Simulation summary

Q: What does LDA give for BeZnS2 [Pmn21]?
A: The cell volume per atom is 16.1 A^3/atom.

Task: estimate the HSE06 result for InGaAs2 [Cm] (remark: doubtful: it includes the strain energy of another functional's geometry).
Answer: excess enthalpy over a mechanical mixture of P63mc InAs and P63mc GaAs 11.58 meV atom⁻¹